PET-OMat-S (machine-learned potential) predicts that tetragonal Ca₄AuZn (#123) has a G_Hill of 15.10 GPa, a Young's modulus E in the Hill approximation of 38.15 GPa, a c11 of 49.24 GPa, a c12 of 15.56 GPa, a c13 of 18.25 GPa and a c33 of 39.63 GPa.
PBEsol predicts that orthorhombic WPdPt (#63) has a V/N of 14.8 Å³ per atom.
MACE-MPA-0 (machine-learned potential) gives tetragonal W₄CuGa (#97) a lowest optical-branch frequency at the BZ center (negative for an imaginary mode) of 76.99 cm-1.
LDA predicts that rhombohedral Bi₂Sc₂STe₅ (#160) (remark: doubtful: it includes the strain energy of another functional's geometry) has a heat of formation of -0.75 eV atom⁻¹.
PBEsol predicts that tetragonal Hf₂CuRh (#123) has a bulk modulus K of 165 GPa.
v2-sregTM gives δ-NbNi₃ ([010] axis strained uniaxially by -2%) a D(E) averaged from about 0.2 eV below to about 0.2 eV above E_F of 0.633 states/eV per atom.
HSE06 gives cubic TaRuAs (#216) a theoretical band gap E_g of 1.33 eV.
PBEsol gives Zn2PBr (I-42d) (-1.5% uniaxial strain along [001]) a V/N of 22.8 Å³ per atom.
r2SCAN predicts that tetragonal LaIrAl₆ (#123) has a c33 of 165.7 GPa, a c44 of 58.60 GPa, a Voigt-Reuss-Hill Poisson ratio ν_VRH of 0.254, a longitudinal sound speed in the polycrystalline material of 5.734 km s⁻¹, a transverse sound velocity v_t of the polycrystalline aggregate of 3.293 km s⁻¹ and a Debye temperature from elastic constants of 405.5 K.
r2SCAN gives monoclinic Pb₄Ge₂S₃Se₃ (#12) (remark: doubtful) an electron effective mass m* of 0.21 m₀.
PBEsol gives TiNi6P4 (P-6m2) a c33 of 269.0 GPa, a c44 of 53.39 GPa, a Voigt-Reuss-Hill Poisson ratio ν_VRH of 0.393, a longitudinal sound speed in the polycrystalline material of 6.293 km s⁻¹, a transverse sound velocity v_t of the polycrystalline aggregate of 2.646 km s⁻¹ and a Debye temperature from elastic constants of 396.1 K.
HISS predicts that orthorhombic Ga₃AlSb₂P₂ (#35) has a theoretical smallest valence-to-conduction band gap at the same k-point of 1.240 eV.